DFT results

Compound, Symmetry, Case, Method, Result
Ta3NbP4, Imm2, -, r²SCAN, volume 15.8 Å3/atom
IrInO4(0 0 1) slab, P2_1/c, 10.5 Å thick film, GGA-PBEsol, surface energy per unit area 1.44 J/m^2